Calculated properties

| crystal | space group | case | functional | remark | E_vac − E_VBM [eV] |
|---|---|---|---|---|---|
| Sb2SeTe2 | R3m, no. 160 | 2D form, N = 2 layers | DFT (LDA) | doubtful | 5.4 |
| SnCdSeTe(11-20) surface | R3m, no. 160 | 8.7 Å thick layer | DFT-PBEsol | - | 4.8 |